First-principles data

intermetallic Ni3CdZn2 (space group P4/mmm, #123) (compare: mixture) was studied in DFT (PBEsol), where its GGA-PBEsol atomic volume equals 12.43 Å3/atom and its E_f (PBEsol) equals -0.169 eV atom⁻¹.